{"compound": "CsK3Se6", "space_group": "Cm", "system": "on the lattice of CsRb3Se6", "method": "GGA-PBEsol", "calculated smallest direct gap [eV]": 0.965}
{"compound": "GaBAsP", "space_group": "R3m", "system": "+0.75% uniaxial strain along [1-100]", "method": "r²SCAN+rVV10", "volume [Å³/atom]": 16.9}
{"compound": "Si3Ge2Sn", "space_group": "Imm2", "system": "-0.5% biaxial strain in the (001) plane", "method": "GFN1-xTB (tight binding)", "volume [Å³/atom]": 24.1}
{"compound": "ZrTi3O8", "space_group": "C222", "method": "GGA-PBEsol", "formation energy [eV/atom]": -3.23}
{"compound": "MnFeTe2", "space_group": "P-3m1", "system": "-1% biaxial strain in the (0001) plane", "method": "r²SCAN+rVV10", "magnetic moment [μB/atom]": 1.26}
{"compound": "Y3Au3Sb4", "space_group": "I-43d", "method": "HSE06@PBE", "calculated band gap [eV]": 1.00}
{"compound": "AuCu5Sn6", "space_group": "C2/m", "system": "-3% biaxial strain in the (010) plane", "method": "PET-OMat-S (machine-learned potential)", "energy relative to the unstrained cell [meV/atom]": 9.409, "mean in-plane stress, positive in tension [GPa]": -2.612}
{"compound": "MoIr", "space_group": "P-3m1", "method": "SCAN", "remark": "doubtful: it includes the strain energy of another functional's geometry", "formation energy [eV/atom]": -0.05}